First-principles data

DFT (PBEsol) gives CoNi3Ge2Si2 (space group Pm) a density of states within about 0.2 eV of the Fermi level of 0.304 states/eV per atom.
revPBE gives Ge₃Pb₃C₂ (space group R3m) a density of states within about 0.2 eV of the Fermi level of 0.269 states/eV per atom.
DFT (PBEsol) gives Pt4SiGe3 (space group Pm) (+1% biaxial strain in the (100) plane, other dimensions held) a density of states within about 0.2 eV of the Fermi level of 0.255 states/eV per atom, an energy relative to the unstrained cell of 3.412 meV/atom and a mean in-plane stress, positive in tension of 3.531 GPa.
vdW-DF-cx gives InCuAgNi (space group Pmmm) a density of states within about 0.2 eV of the Fermi level of 0.411 states/eV per atom and a mean Fermi velocity of 6.586 10⁵ m/s.